Ge(111):H with one H per top Ge, etch step (*Ge)GeH2Cl + H(g) → *Ge• + GeH3Cl(g) (H• breaking the last Ge-Ge back bond), 1.25 nm² supercell by transition-state theory on HSE06-D3(BJ)//r²SCAN+rVV10 (remark: this method missed its lab check on barriers; semilocal DFT tends to lower or remove radicals' barriers) → log10 of the rate per empty site in s⁻¹ for gas-phase reactant at 1 Torr crossing the barrier at 25 °C 2.0, log10 of the rate per empty site in s⁻¹ for gas-phase reactant at 1 Torr crossing the barrier at 250 °C 3.4, log10 of the rate per empty site in s⁻¹ for gas-phase reactant at 1 Torr crossing the barrier at 600 °C 4.1
OH-terminated α-cristobalite SiO2(101), 4.9 single SiOH/nm², reaction O-SbI2* + H2O → O-SbI(OH)* + HI (co-reactant's ligand exchange; following O-H* + SbI3 → O-SbI2* + HI; the grafted Sb is bonded to one O of the surface), 1.63 nm² supercell by transition-state theory on RPBE//r²SCAN+rVV10 (remark: r2SCAN+rVV10 missed its lab check on barriers; a lower path may exist) → base-10 logarithm of the per-site rate (s⁻¹, per free site) of barrier crossing from the gas at 1 Torr and 100 °C -7.0, base-10 logarithm of the per-site rate (s⁻¹, per free site) of barrier crossing from the gas at 1 Torr and 200 °C -5.3, base-10 logarithm of the per-site rate (s⁻¹, per free site) of barrier crossing from the gas at 1 Torr and 300 °C -4.2, base-10 logarithm of the per-site rate (s⁻¹, per free site) of barrier crossing from the gas at 1 Torr and 400 °C -3.4, log10 of the surface reaction rate constant in s⁻¹, starting from the adsorbed state, at 100 °C -0.4, log10 of the surface reaction rate constant in s⁻¹, starting from the adsorbed state, at 200 °C 2.1
Si(100)-(2×1), with one H on each dimer atom, etch step (*Si)2(*SiH)SiI + I2(g) → (*Si)(*SiH)SiI2 + *SiI (I2 breaking the Si-Si back bond), 1.18 nm² cell by transition-state theory on HSE06-D3(BJ)//r²SCAN+rVV10 (remark: r2SCAN+rVV10 missed its lab check on barriers; a lower path may exist) → log10 reaction rate (s⁻¹ per free site, from gas, 1 Torr, 25 °C) -16.3, log10 reaction rate (s⁻¹ per free site, from gas, 1 Torr, 250 °C) -8.6, log10 reaction rate (s⁻¹ per free site, from gas, 1 Torr, 600 °C) -4.4, log10 k (k in s⁻¹, reaction from the adsorbed state, 25 °C) -15.0, log10 k (k in s⁻¹, reaction from the adsorbed state, 250 °C) -3.3, log10 k (k in s⁻¹, reaction from the adsorbed state, 600 °C) 2.9